Computed values

With rev-vdW-DF2, we obtain for Al(C2H5)3Cl adsorbed on Al/Ni-terminated NiAl(110) a shortest bond from adsorbate C to surface Al of 2.10 Å, a shortest bond from adsorbate Cl to surface Al of 2.52 Å, a longest Al-C bond length within the adsorbate of 2.33 Å, a longest C-C bond length within the adsorbate of 1.54 Å and a Al-Cl bond length within the adsorbate of 2.29 Å.

With rev-vdW-DF2, we obtain for CHCHC adspecies on the Al termination of CuAl2(001) (theta phase) a shortest bond from adsorbate C to surface Al of 1.99 Å, a longest C-C bond length within the adsorbate of 1.47 Å and a C-H bond length within the adsorbate of 1.10 Å.

Calculations on CH3CH(C)CH3 adsorbed on Al-terminated γ-TiAl(110) with rev-vdW-DF2 yield a shortest bond from adsorbate C to surface Al of 2.10 Å, a shortest bond from adsorbate C to surface Ti of 2.16 Å and a longest C-C bond length within the adsorbate of 1.56 Å.

With rev-vdW-DF2, we obtain for adsorbed CH2CHC on Al-terminated Al3Ti(110) a shortest bond from adsorbate C to surface Al of 1.97 Å, a shortest bond from adsorbate C to surface Ti of 2.20 Å, a longest C-C bond length within the adsorbate of 1.47 Å and a C-H bond length within the adsorbate of 1.10 Å.

Calculations on cyclo-CCCHCHCH adsorbed on the Al/Sc-terminated Al3Sc(111) surface with rev-vdW-DF2 yield a shortest bond from adsorbate C to surface Al of 1.97 Å, a shortest bond from adsorbate C to surface Sc of 2.34 Å, a longest C-C bond length within the adsorbate of 1.45 Å and a C-H bond length within the adsorbate of 1.09 Å.

With rev-vdW-DF2, we obtain for CH3 adsorbed on Al-terminated RuAl(100) a shortest bond from adsorbate C to surface Al of 2.01 Å and a C-H bond length within the adsorbate of 1.10 Å.